DFT results

Task: estimate the r2SCAN+rVV10 result for C4H4Cl6Ga2N2 (space group P2_1/c).
Answer: avg. Bader charge (Ga) 1.67 e, avg. Bader charge (C) 0.57 e, avg. Bader charge (N) -1.36 e, avg. Bader charge (H) 0.17 e and avg. Bader charge (Cl) -0.60 e

Q: What does r2SCAN give for intermetallic ScCu2Sn2 (space group I4/mmm)?
A: The avg. Bader charge (Sc) is 1.51 e, the avg. Bader charge (Cu) is -0.18 e and the avg. Bader charge (Sn) is -0.58 e.

Task: estimate the r2SCAN result for intermetallic Sc4MgPdAl2 (space group R-3m).
Answer: avg. Bader charge (Sc) 1.37 e, avg. Bader charge (Mg) 1.26 e, avg. Bader charge (Pd) -2.00 e and avg. Bader charge (Al) -2.37 e

Task: estimate the r2SCAN+rVV10 result for the rubidium gallium selenide Rb3GaSe3 (space group C2/m).
Answer: avg. Bader charge (Rb) 0.80 e, avg. Bader charge (Ga) 1.05 e and avg. Bader charge (Se) -1.15 e

Task: estimate the r2SCAN+U result for the sodium lithium plutonium chloride NaLi2PuCl8 (space group P-1).
Answer: avg. Bader charge (Na) 0.89 e, avg. Bader charge (Li) 0.90 e, avg. Bader charge (Pu) 2.31 e and avg. Bader charge (Cl) -0.63 e

Q: What does r2SCAN give for the praseodymium cobalt germanide Pr3CoGe2 (space group Pnma)?
A: The avg. Bader charge (Pr) is 1.30 e, the avg. Bader charge (Co) is -0.66 e and the avg. Bader charge (Ge) is -1.62 e.

Q: What does r2SCAN give for the lanthanum aluminum silicide LaAlSi2 (space group Pnma)?
A: The avg. Bader charge (La) is 1.39 e, the avg. Bader charge (Al) is 1.47 e and the avg. Bader charge (Si) is -1.43 e.

Q: What does r2SCAN give for intermetallic MgMn4Sn6 (space group I-42m)?
A: The avg. Bader charge (Mg) is 1.43 e, the avg. Bader charge (Mn) is 0.10 e and the avg. Bader charge (Sn) is -0.31 e.

Q: What does r2SCAN give for Sc4PdGe3 (space group Pmm2)?
A: The avg. Bader charge (Sc) is 1.53 e, the avg. Bader charge (Pd) is -1.71 e and the avg. Bader charge (Ge) is -1.47 e.

Task: estimate the r2SCAN result for Ni2ZnSi (space group Fm-3m).
Answer: avg. Bader charge (Ni) -0.30 e, avg. Bader charge (Zn) 0.40 e and avg. Bader charge (Si) 0.20 e

Q: What does r2SCAN+U give for CsCoAcF6 (space group Imma)?
A: The avg. Bader charge (Cs) is 0.93 e, the avg. Bader charge (Co) is 1.53 e, the avg. Bader charge (Ac) is 2.48 e and the avg. Bader charge (F) is -0.82 e.

Q: What does r2SCAN give for LaMg2Ir2 (space group I4/mmm)?
A: The avg. Bader charge (La) is 1.63 e, the avg. Bader charge (Mg) is 1.51 e and the avg. Bader charge (Ir) is -2.32 e.

Q: What does r2SCAN give for LiNbO3-type LiReO3?
A: The avg. Bader charge (Li) is 0.91 e, the avg. Bader charge (Re) is 2.60 e and the avg. Bader charge (O) is -1.17 e.

Q: What does r2SCAN+rVV10 give for C10H12O4 (space group P-1)?
A: The avg. Bader charge (C) is 0.38 e, the avg. Bader charge (H) is 0.08 e and the avg. Bader charge (O) is -1.19 e.

Q: What does r2SCAN give for the silver iridium oxide AgIr3O9 (space group P2_1/m)?
A: The avg. Bader charge (Ag) is 0.98 e, the avg. Bader charge (Ir) is 2.18 e and the avg. Bader charge (O) is -0.84 e.

Q: What does r2SCAN give for NaCu2(SeO4)2(OH)2 (space group C2/m)?
A: The avg. Bader charge (Na) is 0.92 e, the avg. Bader charge (Cu) is 1.35 e, the avg. Bader charge (H) is 0.64 e, the avg. Bader charge (Se) is 2.95 e and the avg. Bader charge (O) is -1.08 e.

Q: What does r2SCAN give for the scandium titanium gallium nitride Sc2Ti4Ga3N3 (space group C2/c)?
A: The avg. Bader charge (Sc) is 1.60 e, the avg. Bader charge (Ti) is 1.46 e, the avg. Bader charge (Ga) is -1.09 e and the avg. Bader charge (N) is -1.93 e.

Q: What does r2SCAN give for the niobium cobalt silicide Nb4CoSi (space group P4/mcc)?
A: The avg. Bader charge (Nb) is 0.63 e, the avg. Bader charge (Co) is -1.30 e and the avg. Bader charge (Si) is -1.23 e.

Task: estimate the r2SCAN result for intermetallic TiMnCoRh (space group F-43m).
Answer: avg. Bader charge (Ti) 1.47 e, avg. Bader charge (Mn) 0.54 e, avg. Bader charge (Co) -0.58 e and avg. Bader charge (Rh) -1.43 e

Q: What does r2SCAN give for Sc2ZrNiCu2In3 (space group Amm2)?
A: The avg. Bader charge (Sc) is 1.53 e, the avg. Bader charge (Zr) is 1.44 e, the avg. Bader charge (Ni) is -0.91 e, the avg. Bader charge (Cu) is -1.21 e and the avg. Bader charge (In) is -0.39 e.

Task: estimate the r2SCAN result for intermetallic Mg2Pd3Al5 (space group Cmc2_1).
Answer: avg. Bader charge (Mg) 1.59 e, avg. Bader charge (Pd) -3.05 e and avg. Bader charge (Al) 1.19 e

Task: estimate the r2SCAN result for TiRhPdAu (space group Pmmm).
Answer: avg. Bader charge (Ti) 1.59 e, avg. Bader charge (Rh) -0.50 e, avg. Bader charge (Pd) -0.42 e and avg. Bader charge (Au) -0.68 e

Task: estimate the r2SCAN result for Sr3SnBr4F4 (space group P4mm).
Answer: avg. Bader charge (Sr) 1.67 e, avg. Bader charge (Sn) 1.47 e, avg. Bader charge (Br) -0.76 e and avg. Bader charge (F) -0.86 e

Task: estimate the r2SCAN result for intermetallic Lu2Au2In (space group P4/mbm).
Answer: avg. Bader charge (Lu) 1.72 e, avg. Bader charge (Au) -1.59 e and avg. Bader charge (In) -0.26 e

Q: What does r2SCAN give for intermetallic Sc3Pt4Zn (space group P4/mmm)?
A: The avg. Bader charge (Sc) is 1.68 e, the avg. Bader charge (Pt) is -1.38 e and the avg. Bader charge (Zn) is 0.49 e.

Task: estimate the r2SCAN+U result for the indium aluminum molybdenum oxide In2AlMoO6 (space group R3).
Answer: avg. Bader charge (In) 1.95 e, avg. Bader charge (Al) 2.59 e, avg. Bader charge (Mo) 1.94 e and avg. Bader charge (O) -1.40 e

Q: What does r2SCAN give for intermetallic Nb4Rh5Ir (space group P-1)?
A: The avg. Bader charge (Nb) is 1.23 e, the avg. Bader charge (Rh) is -0.76 e and the avg. Bader charge (Ir) is -1.13 e.

Task: estimate the r2SCAN result for the potassium neptunium oxide K5NpO6 (space group C2/m).
Answer: avg. Bader charge (K) 0.83 e, avg. Bader charge (Np) 2.85 e and avg. Bader charge (O) -1.17 e

Q: What does r2SCAN give for the calcium nickel iridium phosphide Ca2Ni3IrP4 (space group P-4m2)?
A: The avg. Bader charge (Ca) is 1.39 e, the avg. Bader charge (Ni) is -0.01 e, the avg. Bader charge (Ir) is -0.60 e and the avg. Bader charge (P) is -0.54 e.

Q: What does r2SCAN+rVV10 give for Na2TlIrCl8 (space group P2/m)?
A: The avg. Bader charge (Na) is 0.88 e, the avg. Bader charge (Tl) is 1.33 e, the avg. Bader charge (Ir) is 1.13 e and the avg. Bader charge (Cl) is -0.53 e.

Task: estimate the r2SCAN result for intermetallic Sc2AgGa2 (space group P4/mbm).
Answer: avg. Bader charge (Sc) 1.50 e, avg. Bader charge (Ag) -0.93 e and avg. Bader charge (Ga) -1.03 e

Task: estimate the r2SCAN result for Rb2Pa(BO3)2 (space group R-3m).
Answer: avg. Bader charge (Rb) 0.86 e, avg. Bader charge (Pa) 2.73 e, avg. Bader charge (B) 2.41 e and avg. Bader charge (O) -1.54 e